compound  space group  system  method  result
LaAs3O8  Cm, monoclinic  -  GGA-PBEsol  CBM effective mass 1.35 mₑ
Y3Ga4N7  C2/m  -  PET-OMat-S (machine-learned potential)  wavenumber of the lowest-lying optical phonon at the Brillouin zone centre (negative if imaginary) -271.1 cm-1
ScInN2  R-3m, rhombohedral  +1.5% uniaxial strain along [0001]  PET-MAD-S 1.6 (machine-learned potential)  cell volume per atom 12.0 Å³ per atom
Ru2Pd2GeSi3  Pm, monoclinic  -  DFT-LDA  density of states N(E) averaged over approximately EF ± 0.2 eV 0.287 states/eV per atom